Simulation summary

Y3Zn2Al (P-3m1, no. 164) by r²SCAN+rVV10 -> net moment 0.0 μB/atom
TaNb2W2 (I4/mmm, no. 139) by DFT-r2SCAN -> net moment 0.0 μB/atom
As2Te2S (R-3m, no. 166) by HSE06+D3 -> net moment 0.0 μB/atom
Ga4SnSb2Te (P-4m2) by r²SCAN+rVV10 -> net moment 0.0 μB/atom
Y31RuAg32 (Im-3m) by DFT-r2SCAN -> net moment 0.0 μB/atom
RbNa5As2 (Immm, no. 71) by r²SCAN+rVV10 -> net moment 0.0 μB/atom
Zr4CuO2 (Cmcm) by DFT-PBEsol -> net moment 0.0 μB/atom
Ca2Nb2O7 (P21/c, no. 14) by DFT-r2SCAN -> net moment 0.0 μB/atom